Simulation summary

## Sc3SbTe2 (C2/c)
vdW-DF2 results
remark: doubtful: it includes the strain energy of another functional's geometry
formation energy: -0.97 eV/atom

## WCo4Ti5 (P4/mmm)
DFT-PBEsol results
formation energy: -0.32 eV/atom

## Hg4ZnSeTe4 (R3m)
mBEEF results
remark: doubtful: it includes the strain energy of another functional's geometry
formation energy: -0.28 eV/atom

## ordered W0.75Mo0.25O3 (Pmmm)
DFT-PBEsol results
formation energy: -2.13 eV/atom

## WNi7 (Fm-3m)
DFT-PBEsol results
formation energy: 0.01 eV/atom

## Hf2ZrSnS8 (P2/m)
MS1 results
remark: doubtful: it includes the strain energy of another functional's geometry
formation energy: -1.28 eV/atom

## Pd4Au2Ag3 (C2/m)
DFT (r2SCAN) results
formation energy: -0.11 eV/atom

## Mg2TaO3 (P-3m1)
SevenNet-0 (machine-learned potential) results
formation energy: -2.25 eV/atom